r2SCAN meta-GGA gives CdZrCSe [P3m1] (-2% uniaxial strain along [0001]) a strain energy of 1.871 meV per atom and a σ (uniaxial, tension positive) of -1.345 GPa.

PET-OMat-S (machine-learned potential) gives ordered Sn<sub>0.25</sub>Si<sub>0.75</sub>S<sub>2</sub> [C2] (+5.4% shear strain between [010] and [001]) a strain energy of 5.237 meV per atom and a shearing stress (τ) of 1.247 GPa.

DFT (PBEsol) gives a two-dimensional structure of HfS<sub>3</sub> (+0.8% biaxial strain in its plane) a strain energy of 1.059 meV per atom and an average in-plane stress (tensile positive) of 1.060 N/m.

r2SCAN meta-GGA predicts that a sheet of MoS2 (+1% uniaxial strain along a shortest lattice vector) has a strain energy of 1.043 meV per atom and a uniaxial stress as force per unit width (positive for tension) of 1.248 N/m.

PET-OMAD-S (machine-learned potential) predicts that CaSn<sub>3</sub>Se<sub>2</sub>S<sub>2</sub> [P4/mmm] (-2% biaxial strain in the (001) plane) has a strain energy of 9.523 meV per atom and an average in-plane normal stress (+ tensile, − compressive) of -3.283 GPa.

PET-OMat-S (machine-learned potential) predicts that hexagonal Pd2Ge [P-62m] (+1.5% biaxial strain in the (10-10) plane) has a strain energy of 2.540 meV per atom and an average in-plane normal stress (+ tensile, − compressive) of 1.680 GPa.

PET-OMat-S (machine-learned potential) gives Co<sub>9</sub>Cu<sub>5</sub> [P3m1] (-2.4% biaxial strain in the (0001) plane) a strain energy of 16.48 meV per atom and an average in-plane normal stress (+ tensile, − compressive) of -10.27 GPa.

DFT (PBEsol) predicts that ordered Ga<sub>0.5</sub>Al<sub>0.5</sub>N [P3m1] (+3% biaxial strain in the (0001) plane) (remark: doubtful) has a strain energy of 25.17 meV per atom.